{"compound": "cubic Ca1 Na1 P1", "space_group": "F-43m", "method": "AFQMC", "energy of cohesion [eV atom⁻¹]": 3.086}
{"compound": "trigonal Ag1 Li1 Te2 Zn1", "space_group": "P3m1", "method": "AFQMC", "energy of cohesion [eV atom⁻¹]": 2.579}
{"compound": "orthorhombic H3 K2 Rb1", "space_group": "Immm", "method": "AFQMC", "energy of cohesion [eV atom⁻¹]": 1.801}
{"compound": "antiperovskite Na3TeH", "method": "AFQMC", "energy of cohesion [eV atom⁻¹]": 2.430}
{"compound": "CsRbLiAlH6", "space_group": "P3m1", "method": "AFQMC", "energy of cohesion [eV atom⁻¹]": 2.461}
{"compound": "monoclinic Ba1 C2", "space_group": "C2/c", "method": "AFQMC", "energy of cohesion [eV atom⁻¹]": 5.771}
{"compound": "rhombohedral I2 Mg1", "space_group": "R-3m", "method": "AFQMC", "energy of cohesion [eV atom⁻¹]": 2.730, "expt.": "I2 Mg1 (P-3m1): cohesive energy = 2.52 eV per atom (heats of formation)"}
{"compound": "cubic Be1 O1", "space_group": "F-43m", "method": "AFQMC", "energy of cohesion [eV atom⁻¹]": 6.168, "expt.": "Be1 O1 (P63mc): cohesive energy = 1175 kJ/mol (atomization energy of the solid, per formula unit)"}
{"compound": "tetragonal Cl1 H2 Mg1 Rb1", "space_group": "P4/mmm", "method": "AFQMC", "energy of cohesion [eV atom⁻¹]": 2.613}
{"compound": "tetragonal Cu1 N2 P1", "space_group": "I-42d", "method": "AFQMC", "energy of cohesion [eV atom⁻¹]": 4.496}
{"compound": "rhombohedral Ca3 Mo1 O6", "space_group": "R3", "method": "AFQMC", "energy of cohesion [eV atom⁻¹]": 5.694}
{"compound": "hexagonal F2 H1 Na1", "space_group": "P63/mmc", "method": "AFQMC", "energy of cohesion [eV atom⁻¹]": 3.665}